crystal	space group	system	functional	result
SrAg2Al3	P6/mmm	-	DFT-PBEsol	average DOS within approximately ±0.2 eV of the Fermi level 0.295 states/eV per atom; G_VRH 48.34 GPa; E_VRH 119.8 GPa; C11 129.8 GPa; C12 39.94 GPa; C13 48.43 GPa
BaSr2SnN	P4/mmm	-	DFT (LDA)	average DOS within approximately ±0.2 eV of the Fermi level 0.922 states/eV per atom
Ag2In	Cmcm, orthorhombic	-1.5% biaxial strain in the (001) plane	WC	average DOS within approximately ±0.2 eV of the Fermi level 0.290 states/eV per atom
WMoPd4	P4/mmm, tetragonal	-	DFT (LDA)	average DOS within approximately ±0.2 eV of the Fermi level 0.751 states/eV per atom